Simulation summary

loss of one O atom from adsorbed CH2CO to the Ir(100) surface, leaving CH2C* and O* by optB88-vdW//rev-vdW-DF2 (remark: the same calculation in rev-vdW-DF2 missed its lab check) → activation energy (Ea) relative to the adsorbed reactant state 0.80 eV, ETS − E(gas-phase reactant) -1.50 eV
reaction Ru(dmpd)2* → Ru(CH3C(CH2)CC(CH2)CH3)(dmpd)* + H* on Ru(10-11), dmpd: 2,4-dimethylpentadienyl by RPBE//rev-vdW-DF2 (remark: the barrier may be far too high, as the path may not begin at the reactant's lowest pose; the reactant is unbound in this method, so this means little) → activation energy (Ea) relative to the adsorbed reactant state 0.93 eV
reaction AlH3(N(CH3)3)* → AlH2(N(CH3)3)* + H* on Rh(111) precovered with 1.3 hfac per nm², 1.57 nm² cell, hfac: hexafluoroacetylacetonate by rev-vdW-DF2 (remark: this method missed its lab check on clean surfaces' barriers; it may split as it lands) → activation energy (Ea) relative to the adsorbed reactant state 0.05 eV
AlH3I(ads) → AlH3(ads) + I(ads) on Al/Cu-terminated θ-CuAl2(101) by RPBE//rev-vdW-DF2 → activation energy (Ea) relative to the adsorbed reactant state 0.19 eV
HCl dissociation (HCl* → Cl* + H*) on Al/Ir-terminated IrAl(110) carrying 7.8 preadsorbed Cl per square nanometre, simulation cell of 1.02 nm² in the surface plane by rev-vdW-DF2 (remark: this method missed its lab check on clean surfaces' barriers; the barrier may be too high, as the path starts above the reactants' lowest state; the layer rearranges into a higher form than its reference, and a lower one may exist) → activation energy (Ea) relative to the adsorbed reactant state 0.79 eV, ETS − E(gas-phase reactant) 0.63 eV
elementary step SiH3CH3* → SiH2CH3* + H* on RuSi(110) (CsCl structure, Ru/Si termination) precovered with 13.4 O nm⁻², simulation cell of 0.97 nm² in the surface plane by rev-vdW-DF2 (remark: this method missed its lab check on clean surfaces' barriers; the surface itself rearranges; the layer rearranges into a lower form than its reference; it may split as it lands; the layer has a lower arrangement that the search missed; counts from the reactant's rearranged layer; the top may be too high, as its layer is in a higher form than the reactant's; may include a further rebuilding of the surface; the barrier may be too low, as DFT didn't follow the whole path) → activation energy (Ea) relative to the adsorbed reactant state 1.40 eV
decomposition of Si2H6* to SiH3SiH2* + H* over Ni/Si-terminated NiSi(111) in the presence of coadsorbed CH2CHCH2 (1.7 nm⁻²), simulation cell of 1.16 nm² in the surface plane by optB88-vdW//rev-vdW-DF2 (remark: the same calculation in rev-vdW-DF2 missed its lab check on clean surfaces' barriers; an adsorbed state may be short-lived; it may split as it lands) → activation energy (Ea) relative to the adsorbed reactant state 0.24 eV
bond-breaking step CHCN* → CH* + CN* on η2-CuAl(001) (b < c < a) terminated in Al/Cu by optB88-vdW//rev-vdW-DF2 (remark: the same calculation in rev-vdW-DF2 missed its lab check) → activation energy (Ea) relative to the adsorbed reactant state 2.05 eV
loss of one I atom from adsorbed Al(CH3)I to the Cu(111) surface, leaving Al(CH3)* and I* by RPBE//rev-vdW-DF2 (remark: a bond is so stretched that an adsorbate may be little more than its pieces) → activation energy (Ea) relative to the adsorbed reactant state 0.06 eV
HF_ads → F_ads + H_ads on RuAl(110), Al/Ru-terminated by r2SCAN+rVV10//rev-vdW-DF2 (remark: the same calculation in rev-vdW-DF2 missed its lab check; the slab's lower magnetic state isn't used) → activation energy (Ea) relative to the adsorbed reactant state 0.23 eV, ETS − E(gas-phase reactant) -0.11 eV
reaction Mo(C6H6)2* → Mo(cyclo[CCHCHCHCHCH])(C6H6)* + H* on Si-terminated tetragonal MoSi2(112) precovered with 4.8 CH3 per nm², simulation cell of 1.65 nm² in the surface plane by optB88-vdW//rev-vdW-DF2 (remark: the same calculation in rev-vdW-DF2 missed its lab check on clean surfaces' barriers; the barrier may be too high, as the path starts above the reactants' lowest state; the barrier may be too low, as DFT didn't follow the whole path; DFT didn't follow the whole path) → activation energy (Ea) relative to the adsorbed reactant state 1.45 eV, ETS − E(gas-phase reactant) 0.71 eV
the reaction SiH* → H* + Si* on Si-terminated Mo3Si(110) precovered with 14.8 Si per nm², 1.35 nm² cell by rev-vdW-DF2 (remark: this method missed its lab check on clean surfaces' barriers; an adsorbed state may be short-lived; the layer has a lower arrangement that the search missed) → activation energy (Ea) relative to the adsorbed reactant state 0.71 eV
elementary step SiHOC(CH3)(CHC(CH3)(O))* → SiOC(CH3)(CHC(CH3)(O))* + H* over the Co/Si-terminated CoSi2(110) slab by optB88-vdW//rev-vdW-DF2 (remark: the same calculation in rev-vdW-DF2 missed its lab check) → activation energy (Ea) relative to the adsorbed reactant state 0.50 eV
Mo(CH2CHCH2)4* dissociation to Mo(CH2CHCH2)3(CH2CHCH)* + H* on O/Mo(110) with 11.4 O atoms/nm², simulation cell of 1.75 nm² in the surface plane by optB88-vdW//rev-vdW-DF2 (remark: the same calculation in rev-vdW-DF2 missed its lab check on clean surfaces' barriers; the layer has a lower arrangement that the search missed; the layer rearranges into a higher form than its reference, and a lower one may exist; a lower path may have been missed) → activation energy (Ea) relative to the adsorbed reactant state 1.61 eV, ETS − E(gas-phase reactant) 0.39 eV
reaction Ni(CH2CHCH2)(Cp)* → Ni(CH2CHCH)(Cp)* + H* on Al/Ni-terminated NiAl(110) precovered with 10.7 H per nm², simulation cell of 0.94 nm² in the surface plane by optB88-vdW//rev-vdW-DF2 (remark: the same calculation in rev-vdW-DF2 missed its lab check on clean surfaces' barriers; the barrier may be too high, as the path starts above the reactants' lowest state) → activation energy (Ea) relative to the adsorbed reactant state 1.30 eV, ETS − E(gas-phase reactant) 0.63 eV, ΔΔE_TS (covered − clean, each vs. gas phase) 0.26 eV
reaction Ni(CH2CHCH2)2* → Ni(CH2CHCH2)* + CH2CHCH2* on Ni-terminated δ-Ni2Si(100) (axes b < a < c) precovered with 7.6 H per nm², simulation cell of 1.05 nm² in the surface plane by r2SCAN+rVV10//rev-vdW-DF2 (remark: the same calculation in rev-vdW-DF2 missed its lab check on clean surfaces' barriers) → activation energy (Ea) relative to the adsorbed reactant state 0.06 eV, ETS − E(gas-phase reactant) -2.54 eV
AlH(CH3)2* → AlH(CH3)* + CH3* on Al-terminated Al3Ti(110) with 3.6 N(CH3)2 nm⁻² preadsorbed, simulation cell of 1.4 nm² in the surface plane by rev-vdW-DF2 (remark: this method missed its lab check on clean surfaces' barriers; the layer rearranges into a higher form than its reference, and a lower one may exist; an adsorbed state may be short-lived; it may split as it lands; the saddle has no imaginary mode on a rigid slab) → activation energy (Ea) relative to the adsorbed reactant state 0.06 eV
reaction Ni(acac)* → Ni(CH3C(O)CHC(CH2)O)* + H* on Al-terminated Ni2Al3(10-11), acac: acetylacetonate by r2SCAN+rVV10//rev-vdW-DF2 (remark: the same calculation in rev-vdW-DF2 missed its lab check; the barrier may be too low, as DFT didn't follow the whole path) → activation energy (Ea) relative to the adsorbed reactant state 0.29 eV
Hf(N(CH3)2)4(NH2)(ads) → Hf(N(CH3)2)4(ads) + NH2(ads) on the Hf/N-terminated HfN(100) surface by RPBE//rev-vdW-DF2 → activation energy (Ea) relative to the adsorbed reactant state 0.94 eV
splitting of surface-bound CCCHCC into surface-bound CCCCC and H on the Al/Co-terminated (110) face of CoAl already carrying 3.3 adsorbed iodine atoms per square nanometer, simulation cell of 0.91 nm² in the surface plane by rev-vdW-DF2 (remark: this method missed its lab check on clean surfaces' barriers) → activation energy (Ea) relative to the adsorbed reactant state 2.21 eV, reverse activation barrier from the separately adsorbed products 1.58 eV, ΔΔE_TS (covered − clean, each vs. gas phase) 1.42 eV
reaction Co(EtCp)2* → Co(EtCp)* + (EtCp)* on Co(0001) by r2SCAN+rVV10//rev-vdW-DF2 (remark: the same calculation in rev-vdW-DF2 missed its lab check; its magnetic state may differ from rev-vdW-DF2's; the path may rise further; only an estimate, as no saddle converged) → activation energy (Ea) relative to the adsorbed reactant state 1.43 eV, ETS − E(gas-phase reactant) -0.41 eV
SiH2I2* → SiHI2* + H* on I-precovered, Si-terminated NbSi2(10-12) (5.2 I/nm²), simulation cell of 1.53 nm² in the surface plane by r2SCAN+rVV10//rev-vdW-DF2 (remark: the same calculation in rev-vdW-DF2 missed its lab check on clean surfaces' barriers; the surface itself rearranges) → activation energy (Ea) relative to the adsorbed reactant state 0.76 eV, reverse activation barrier from the separately adsorbed products 0.93 eV
reaction Sc(Me-amd)3* → Sc(Me-amd)2* + Me-amd* on Al/Sc-terminated Al3Sc(111) precovered with 3.4 C2H5 per nm², 2.03 nm² cell, Me-amd: N,N'-dimethylacetamidinate by r2SCAN+rVV10//rev-vdW-DF2 (remark: the same calculation in rev-vdW-DF2 missed its lab check on clean surfaces' barriers; the saddle has no imaginary mode on a rigid slab) → activation energy (Ea) relative to the adsorbed reactant state 0.51 eV, ETS − E(gas-phase reactant) -0.93 eV, ΔΔE_TS (covered − clean, each vs. gas phase) 1.59 eV
the reaction SiH4* → SiH3* + H* on Co/Si-terminated CoSi(100) precovered with 2.6 acac per nm², 1.56 nm² cell, acac: acetylacetonate by RPBE//rev-vdW-DF2 (remark: the barrier may be too high, as the path starts above the reactants' lowest state) → activation energy (Ea) relative to the adsorbed reactant state 0.56 eV, reverse activation barrier from the separately adsorbed products 0.05 eV